Computed values

r2SCAN shifted to the HSE06 gap gives rhombohedral Rb$_{2}$Zn$_{3}$PuF$_{12}$ (R$\bar{3}$m, rhombohedral) a photon energy at which the direct absorption coefficient reaches 1 μm⁻¹ of 3.95 eV, a calculated absorption onset relative to the band gap of 0.59 eV, a photon energy at which the direct absorption coefficient reaches 10 μm⁻¹ of 6.39 eV, an optical absorption coefficient for vertical transitions at a wavelength of 589 nm of 0.00 per μm and an ideal solar cell efficiency η (thickness L = 0.5 μm, direct absorption) of 0.2 %.